Computed values

* an O dangling bond (backed by one Si) near the interface of SiO2 on 3C-SiC(001), 3.6 Å into the amorphous SiO2 from interface 1: HSE06 (remark: one site in one model; shallow levels aren't counted; its depth differs with its charge) stable charge with the Fermi level at the VBM of 3C-SiC 0.00 e, stable charge with the Fermi level at the CBM of 3C-SiC -1 e